According to RPBE-D3//r2SCAN+rVV10, C2H2 adsorbed on amorphous HfO2 with 6.7 OH per nm² (coverage 0.84 per nm², intact) (remark: not checked against measurements; one small patch, and a learned potential made the glass) has an adsorbate binding energy E_b (more negative = stronger binding) of -0.50 eV. According to DFT (LDA), boron-doped wurtzite AlN (25% of cation sites) with dopants only in alternate basal planes (Al36B12N48 periodic cell, no epitaxial constraint, relaxed lattice, free of domain walls) (remark: the same calculation in r2SCAN+rVV10 missed its lab check) has a piezo coefficient d33 of 5.2 pm/V, a piezo coefficient d31 of -2.1 pm/V, a piezo coefficient d15 of -2.7 pm/V and a piezoelectric strain coefficient d33,f of a laterally clamped film, along c of 3.90 pm/V. According to scalar-relativistic r2SCAN, a pair of neutral Ne and Ti atoms in vacuum (lowest electronic state found, relative to the separated-atom limit) (remark: not checked against measurements) has an energy relative to the separated atoms at R = 0.4 Å of 984.3 eV, an energy relative to the separated atoms at R = 0.45 Å of 713.7 eV, an energy relative to the separated atoms at R = 0.5 Å of 515.8 eV and an energy relative to the separated atoms at R = 0.6 Å of 281.3 eV. At the CCSD(T)//ωB97X-D3(BJ) level, the gas-phase dissociation MoOCl(OMe) → MoOCl + OCH3 (remark: not checked against measurements; some of this molecule's thresholds have a large triples correction) shows a BDE(0 K) of 4.14 eV. According to DFT (LDA), polar orthorhombic HfO2 (space group 29) with cation-site Sr at 3.12% and compensating O vacancies on 1.56% of the O sublattice (unstressed, disorder represented by a single Hf31SrO63 quasirandom cell) has a mean static dielectric constant at fixed strain of 21.2, a clamped static relative permittivity along a (long axis) of 19.1, a κ along b (static, fixed strain) of 22.8 and an ε_33^S (static, polar axis c) of 21.6. According to transition-state theory on r2SCAN-D4//PBE0-D3(BJ), the gas-phase reaction TiF4 + H2 → TiHF3 + HF (remark: not checked against measurements; the saddle lies below the separated products) has a log10 of the reaction frequency per molecule (s⁻¹) in 100 Pa of co-reactant at 200 °C of -14.4, a log10 of the reaction frequency per molecule (s⁻¹) in 100 Pa of co-reactant at 300 °C of -11.1 and a log10 of the reaction frequency per molecule (s⁻¹) in 100 Pa of co-reactant at 400 °C of -8.7. According to rev-vdW-DF2, Al(C2H5)3Br* + TiBr3* -> Al(C2H5)2Br* + Ti(C2H5)Br3* on γ-TiAl(110) with Al termination (remark: this method puts whole depositions too far uphill) has a ΔE_rxn (species adsorbed separately) of -0.76 eV. At the ωB97M-V//r2SCAN+rVV10 level, SiF2 on the hydroxylated (-111) facet of monoclinic-phase ZrO2 bearing 4.5 bridging OH nm⁻² (molecular adsorption, coverage 0.75 nm⁻²) (remark: not checked against measurements; a bond of the surface opens) shows an adsorbate binding energy E_b (more negative = stronger binding) of -2.02 eV.